DFT results

HfRh5Ga4 in P4/mmm / r2SCAN / perceptual lightness L*: 75 / CIELAB red-green coordinate a*: 0.00 / b*: 2 / chroma C*: 2
ScPd6Ag in P4/mmm / r2SCAN / perceptual lightness L*: 79 / CIELAB red-green coordinate a*: -2 / b*: -9 / chroma C*: 9
SrPd3Zn9 in C2/m / r2SCAN / perceptual lightness L*: 87 / CIELAB red-green coordinate a*: 0.00 / b*: 8 / chroma C*: 8
BaAg2Al2 in P4/nmm / r2SCAN / perceptual lightness L*: 85 / CIELAB red-green coordinate a*: 0.00 / b*: 6 / chroma C*: 6
LaYAs in I4/mmm / r2SCAN+rVV10 / perceptual lightness L*: 74 / CIELAB red-green coordinate a*: 2 / b*: 9 / chroma C*: 9
Tm2Au2In in P4/mbm / r2SCAN / perceptual lightness L*: 80 / CIELAB red-green coordinate a*: 10 / b*: 12 / chroma C*: 15
TaNi2B2 in I4/mmm / r2SCAN / perceptual lightness L*: 78 / CIELAB red-green coordinate a*: -1 / b*: 6 / chroma C*: 6
La2RhIn in Cmcm / r2SCAN / perceptual lightness L*: 74 / CIELAB red-green coordinate a*: 0.00 / b*: 1 / chroma C*: 2